Formula & Case & Method & Remark & Quadrupole coupling C_Q of ¹⁷O [MHz] \\
\hline
amorphous In-Ga-O with In:Ga = 3:1 & O atom (bonded to 3 In and 1 Ga; 2.87 Å from the defect) at interstitial H (charge -1; as a hydroxyl; nearest metals In at 2.7 Å, In at 2.7 Å, In at 2.7 Å, Ga at 2.8 Å and In at 3.2 Å) & HSE06 on r2SCAN geometries & such values missed their lab check; a learned potential made the glass; metals trap two of the electrons, and in HSE06 such forms are almost never as stable as charge +1; includes a lasting rearrangement of the glass & 3.62 \\